Computed values

Crystal  Symmetry  System  Theory  Remark  Result
AlInSb2  R3m  +1.5% biaxial strain in the (0001) plane  DFT-r2SCAN  -  strain normal to the (0001) plane -0.794 %
Si4TiZr3  Pm  -  r2SCAN-L  -  density of states within about 0.2 eV of the Fermi level 0.278 states/eV per atom
B8 magnesium telluride  -  -3% biaxial strain in the (11-20) plane  AM05  without LO-TO splitting  highest zone-center phonon frequency 322 cm-1
AgBSe2  Cc  at 8 GPa  DFT-PBEsol  -  volume 16.6 Å³/atom
orthorhombic zirconium(IV) molybdate  -  +2% uniaxial strain along [010]  DFT-r2SCAN  -  longest distance from Zr to its first shell of neighbours 2.113 Å; mean transverse strain -0.495 %
BiIn2P  I-42d  -  DFT-PBEsol  -  volume 30.9 Å³/atom
GaTi5  Cmmm  +3% uniaxial strain along [001], other dimensions held  HISS  -  density of states within about 0.2 eV of the Fermi level 0.897 states/eV per atom
Ga2SSe2  Imm2  +1% biaxial strain in the (001) plane  DFT-HSE06  -  computed smallest direct gap 2.440 eV
FeNi5  P4/mmm  -  DFT-PBEsol  -  formation energy -0.02 eV/atom
Al4InP5  Imm2  +2.25% shear strain between [100] and [001]  DFT-PBEsol  -  static dielectric constant 11.1
NP3Pt2  P21  -4.5% uniaxial strain along [010]  DFT-r2SCAN  -  lowest optical phonon at the zone centre (negative if imaginary) 116.4 cm⁻¹
As2Be2Mg  P-3m1  -  r2SCANh  -  computed smallest direct gap 3.430 eV
Ag6Zn  C2/m  -  DFT-PBEsol  -  formation energy -0.02 eV/atom
Au4MgSn  F-43m  -  OFR2  -  density of states within about 0.2 eV of the Fermi level 0.324 states/eV per atom
CaFeOS  P21  -  r2SCAN+rVV10  -  net magnetic moment 0.00 μB/atom
TiW4  R-3m  on the lattice of TiTa4  DFT-HSE06  -  lowest optical phonon at the zone centre (negative if imaginary) 129.8 cm⁻¹
C8Mo2Si3Ti3  P3m1  -  DFT-r2SCAN  -  formation energy -0.04 eV/atom
CN  Pnnm  -  DFT-PBEsol  -  volume 6.1 Å³/atom
Ag2O4SiZn  Pc  -  SG4  -  computed smallest direct gap 0.646 eV
Al2BiSe  R-3m  -  PET-MAD-S 1.6 (machine-learned potential)  -  shear modulus (Hill average) 27.08 GPa; Young's modulus (Hill average) 71.29 GPa; elastic constant C11 94.62 GPa; elastic constant C12 50.24 GPa; elastic constant C13 47.70 GPa; elastic constant C33 101.6 GPa
AgBa2Cu3O4  C2/m  -  DD-RSH-CAM+SOC  -  computed band gap 3.66 eV
AlHfIr2Sr  I-4m2  -  DFT-PBEsol  -  computed band gap 0.00 eV
Sn4SiGe5  R3m  -  PET-OMAD-S (machine-learned potential)  -  bulk modulus 52 GPa
Al3In2N5  R-3m  at 5 GPa  PET-OMat-S (machine-learned potential)  -  volume 10.0 Å³/atom
ScCu3Al2O6  P-3m1  -  GW (G0W0@PBEsol)  -  computed smallest direct gap 3.395 eV
AgAlCo2  P3m1  -1% uniaxial strain along [1-100]  DFT-PBEsol  -  lowest optical phonon at the zone centre (negative if imaginary) 71.22 cm⁻¹
SrMgZnGa2  I-4m2  -  PBEsol+D3(BJ)  -  density of states within about 0.2 eV of the Fermi level 0.394 states/eV per atom
Mg5SSe4  R3m  -  DFT-HSE06  -  lowest optical phonon at the zone centre (negative if imaginary) 38.12 cm⁻¹
AsLiSe2  R3m  -  DFT-PBEsol  -  formation energy -0.52 eV/atom
Ti2W4CN5  P3m1  -  DFT-r2SCAN  -  volume 10.1 Å³/atom
Nb3As  Pm-3n  -  DFT-HSE06  -  formation energy -0.51 eV/atom
AgAlPdPt  P4mm  -  M06-SX  -  computed band gap 0.00 eV